Calculated properties

Task: estimate the ωB97M-V/C-PCM//B3LYP-D4 result for HF$_{2}$⁻-mediated cleavage of the Si-O bond of Si(OH)$_{3}$-OH in water (associative pathway, 4 additional explicit waters, etchant concentration 1 mol/L) (remark: this method missed its lab check; in ωB97M-V/SMD it lies below a neighboring minimum, so is no barrier from that side).
Answer: G(TS2) − G(separated reactants) for H transfer at 25 °C 28.5 kJ mol⁻¹

Q: What does LC-ωPBE-D3(BJ)/SMD//B3LYP-D4 give for aqueous Si-Cl bond breaking on post-halogen-etch Si (Si(SiH$_{3}$)$_{3}$-Cl cluster) with HF as the attacking species (associative pathway, 3 additional explicit waters, etchant concentration 1 mol/L) (remark: this method missed its lab check; no saddle was found, so a constrained structure stands in for it)?
A: The relative free energy of TS2 at 25 °C (Si-Cl cleavage, separated reactants taken as zero) is 17.6 kJ mol⁻¹.

Task: estimate the PBE0-D3(BJ)/SMD//B3LYP-D4 result for the aqueous cleavage of the Sn-O bond of Sn(OH)3-OIn(OH)2(H2O) (a cluster model of an oxide of In, Ga, Zn or Sn, such as IGZO or ITO) by H3PO4 (3 further explicit waters, etchant at 1 mol/L, a path on which the metal first binds the new group) (remark: this method missed its lab check; in ωB97M-V/SMD it lies below a neighboring minimum, so is no barrier from that side; includes the metal's uptake of water; the metal may hold too few waters; forms with a further bridge, which can be much lower, were left out).
Answer: G(TS2) − G(separated reactants) for H transfer at 25 °C -93.6 kJ mol⁻¹

Q: What does PBE0-D3(BJ)/SMD//B3LYP-D4 give for the aqueous Hf(OH)F$_{2}$-OHf(OH)$_{3}$ + H$_{3}$PO$_{4}$ reaction (Hf–O cleavage, HfO$_{2}$ cluster model) (explicit solvation by 3 further H2O, 1 mol dm⁻³ etchant, mechanism in which the metal first coordinates the new ligand) (remark: this method missed its lab check; in ωB97M-V/SMD it lies below a neighboring minimum, so is no barrier from that side; includes the metal's uptake of water; the metal may hold too few waters; forms with a further bridge, which can be much lower, were left out)?
A: The G(TS2) − G(separated reactants) for H transfer at 25 °C is -112.2 kJ mol⁻¹.

Task: estimate the r2SCAN-D4/SMD//B3LYP-D4 result for the aqueous wet-etch step in which two HF together break the Ta-O bond of the Ta$_{2}$O$_{5}$ model TaO(OH)$_{2}$-OTaO(OH)$_{2}$ (route starting with metal binding of the new group, in 1 M pre-associated etchant with 3 extra explicit solvent waters) (remark: this method missed its lab check; includes the metal's uptake of water; the metal may hold too few waters; forms with a further bridge, which can be much lower, were left out).
Answer: free energy of the Ta–F bond-forming/H-transfer transition state TS2 at 25 °C relative to the reactants at infinite separation -101.7 kJ mol⁻¹ and G(INT2) − G(separated reactants) at 25 °C (bond intact, new non-aqua ligand on the metal) -169.0 kJ mol⁻¹

Q: What does PBE0-D3(BJ)/SMD//B3LYP-D4 give for the aqueous cleavage of the Zr-O bond of Zr(OH)3-OZr(OH)3 (a cluster model of ZrO2) by acetic acid (3 further explicit waters, etchant at 1 mol/L, a path on which the metal first binds the new group) (remark: this method missed its lab check; in ωB97M-V/SMD it lies below a neighboring minimum, so is no barrier from that side; includes the metal's uptake of water; the metal may hold too few waters; forms with a further bridge, which can be much lower, were left out)?
A: The G(TS2) − G(separated reactants) for H transfer at 25 °C is -65.3 kJ mol⁻¹.

Q: What does ωB97M-V/SMD//B3LYP-D4 give for the aqueous YCl$_{2}$(H$_{2}$O)-OY(OH)$_{2}$(H$_{2}$O) + H$_{3}$PO$_{4}$ reaction (Y–O cleavage, Y$_{2}$O$_{3}$ cluster model) (explicit solvation by 3 further H2O, 1 mol dm⁻³ etchant, mechanism in which the metal first coordinates the new ligand) (remark: this method missed its lab check; includes the metal's uptake of water; the metal may hold too few waters; forms with a further bridge, which can be much lower, were left out)?
A: The G(TS2) − ΣG(isolated reactants) for the Y–O bond-forming step at 25 °C is -176.2 kJ mol⁻¹, the G(INT2) − G(separated reactants) at 25 °C (bond intact, new non-aqua ligand on the metal) is -197.2 kJ mol⁻¹ and the free energy of the third activated complex (H transfer) relative to the sum of the individual reactant free energies at 25 °C is -150.2 kJ mol⁻¹.

Q: What does LC-ωPBE-D3(BJ)/SMD//B3LYP-D4 give for the aqueous Ga(OH)$_{2}$(H$_{2}$O)-PH$_{2}$ + H$_{3}$PO$_{4}$ reaction (Ga–P cleavage, GaP cluster model) (explicit solvation by 3 further H2O, 1 mol dm⁻³ etchant, mechanism in which the metal first coordinates the new ligand) (remark: this method missed its lab check; includes the metal's uptake of water; the metal may hold too few waters)?
A: The G(TS2) − G(separated reactants) for H transfer at 25 °C is 16.5 kJ mol⁻¹.

Task: estimate the ωB97M-V/SMD//B3LYP-D4 result for the aqueous cleavage of the Si-Si bond of SiH2(SiH3)-SiH3 (a cluster model of silicon) by F⁻ (6 further explicit waters, etchant at 1 mol/L, associative path) (remark: this method missed its lab check; no saddle was found, so a constrained structure stands in for it).
Answer: free energy of the Si–Si cleavage transition state TS2 at 25 °C relative to the reactants at infinite separation 86.3 kJ mol⁻¹ and free energy of the Si–O bond-forming transition state TS3 relative to the isolated reactants at 25 °C 94.6 kJ mol⁻¹

Q: What does LC-ωPBE-D3(BJ)/SMD//B3LYP-D4 give for the aqueous cleavage of the Si-Cl bond of Si(SiH3)3-Cl (a cluster model of silicon after a halogen's etch) by F⁻ (6 further explicit waters, etchant at 1 mol/L, associative path) (remark: this method missed its lab check; no saddle was found, so a constrained structure stands in for it)?
A: The relative free energy of TS2 at 25 °C (Si-Cl cleavage, separated reactants taken as zero) is -16.0 kJ mol⁻¹.

Task: estimate the r2SCAN-D4/SMD//B3LYP-D4 result for the aqueous cleavage of the Si-Ge bond of Si(GeH3)3-GeH3 (a cluster model of SiGe) by OH⁻ with N(CH3)4⁺ (3 further explicit waters, etchant at 1 mol/L, its parts already together, associative path) (remark: this method missed its lab check; no saddle was found, so a constrained structure stands in for it).
Answer: relative free energy of TS2 at 25 °C (Si-Ge cleavage, separated reactants taken as zero) 59.9 kJ mol⁻¹

Q: What does LC-ωPBE-D3(BJ)/SMD//B3LYP-D4 give for nucleophilic cleavage of the Si–O bond in Si(OH)F$_{2}$-OH by aqueous F⁻ (associative pathway, 3 additional explicit waters, etchant concentration 1 mol/L) (remark: this method missed its lab check; in ωB97M-V/SMD it lies below a neighboring minimum, so is no barrier from that side)?
A: The free energy at 25 °C of the second activated complex (2 hydrogen transfers) relative to the sum of the individual reactant free energies is 66.8 kJ mol⁻¹ and the ΔG(TS3, Si–O cleavage + H transfer) vs. separated reactants at 25 °C is 70.8 kJ mol⁻¹.

Q: What does PBE0-D3(BJ)/SMD//B3LYP-D4 give for H$_{2}$O$_{2}$/HCl oxidation of the Ge-Ge bond in GeH(GeH$_{3}$)(OH)-GeH$_{3}$, a cluster model of germanium, in water (3 extra explicit H2O, preassociated etchant at 1 mol/L, multistep oxidation) (remark: this method missed its lab check; in ωB97M-V/SMD it lies below a neighboring minimum, so is no barrier from that side)?
A: The G(TS2) − G(separated reactants) for H transfer at 25 °C is 29.0 kJ mol⁻¹.

Task: estimate the LC-ωPBE-D3(BJ)/SMD//B3LYP-D4 result for the aqueous Al(OH)F(H$_{2}$O)-NHAl(OH)$_{2}$(H$_{2}$O) + H$_{3}$PO$_{4}$ reaction (Al–N cleavage, AlN cluster model) (explicit solvation by 3 further H2O, 1 mol dm⁻³ etchant, mechanism in which the metal first coordinates the new ligand) (remark: this method missed its lab check; no saddle was found, so a constrained structure stands in for it; includes the metal's uptake of water; the metal may hold too few waters; forms with a further bridge, which can be much lower, were left out).
Answer: relative free energy of TS2 at 25 °C (Al-N cleavage, separated reactants taken as zero) -4.3 kJ mol⁻¹

Q: What does ωB97M-V/C-PCM//B3LYP-D4 give for the aqueous cleavage of the Si-N bond of Si(NHSiH3)2F-NHSiH3 (a cluster model of silicon nitride) by water (helped by H3PO4) (3 further explicit waters, etchant at 1 mol/L, associative path) (remark: this method missed its lab check)?
A: The G(TS2) − G(separated reactants) for H transfer at 25 °C is 41.4 kJ mol⁻¹.

Q: What does LC-ωPBE-D3(BJ)/SMD//B3LYP-D4 give for the aqueous wet-etch step in which two HF together break the Hf-O bond of the HfO$_{2}$ model Hf(OH)$_{3}$-OHf(OH)$_{3}$ (route starting with metal binding of the new group, in 1 M pre-associated etchant with 3 extra explicit solvent waters) (remark: this method missed its lab check; includes the metal's uptake of water; the metal may hold too few waters; forms with a further bridge, which can be much lower, were left out)?
A: The G(TS2) − ΣG(isolated reactants) for the Hf–F bond-forming step at 25 °C is -127.2 kJ mol⁻¹.